DFT-r2SCAN run on calcium pyroniobate (Pna2₁) (remark: without LO-TO splitting) finished: highest-frequency Γ mode without LO–TO splitting = 925 cm^-1
r²SCAN+rVV10 run on lithium hafnium arsenide (Li₂HfAs₂) (P-3m1), (0001) face finished: surface energy σ = 0.48 J/m^2
DFT-r2SCAN run on zirconium indium nitride (Zr₄In₂N) (I4₁/amd) finished: D_calc = 7.38 g/cm^3, signed distance to the hull of all other phases (positive above) = 52 meV/atom, cohesive energy = 5.45 eV per atom, DOS at the Fermi level = 0.42 per eV per atom
DFT-r2SCAN run on cesium holmium telluride (CsHo₂Te₃) (P-6m2) finished: bulk modulus K = 35 GPa
rev-vdW-DF2 run on intermetallic ZrAgBi (P4/nmm) finished: magnetization M = 0.00 μB/atom
DFT-r2SCAN run on intermetallic NbCu (P4/nmm) finished: D_calc = 8.55 g/cm^3, cohesive energy = 5.00 eV per atom, DOS at the Fermi level = 1.009 per eV per atom
DFT-r2SCAN run on MnFeRu2Ga2 (P-3m1), (0001) surface finished: workfunction = 4.47 eV
r²SCAN+rVV10 run on lithium tantalum iodide (LiTaI₆) (R-3), (02-21) face finished: surface energy σ = 0.20 J/m^2
DFT-r2SCAN run on (110)-oriented intermetallic Hf₂Ni₂Sn surface (P4₂/mnm), spin-paired calculation finished: surface energy σ = 1.93 J/m^2
DFT-r2SCAN run on In₂Al₂GeTe₄ (C2), temperature: 600, carriers: electrons, doping: 19 finished: Fröhlich scattering fraction for electrons in the impurity-free crystal at 600 K = 81 %, inverse electron lifetime due to polar phonons in the impurity-free crystal at 600 K = 84.0 per ps, electrical conductivity σ calculated with AMSET for 10¹⁹ cm⁻³ electron doping at 600 K = 47 S/cm, CBM deformation potential E_def = 2.6 eV, high-frequency dielectric constant ε_∞ used in the AMSET calculation = 9.0
DFT-HSE06 run on HgTi3O7 (Cc) finished: electronic contribution to the dielectric constant = 5.55, lowest optical phonon frequency at Γ = 46 cm^-1, wavenumber of the highest vibrational mode at the Brillouin zone center with TO–LO splitting = 891 cm^-1
DFT-r2SCAN run on Mg₅Sn₃(CN₂)₂N₆ (R-3m) (remark: without LO-TO splitting) finished: highest-frequency Γ mode without LO–TO splitting = 2300 cm^-1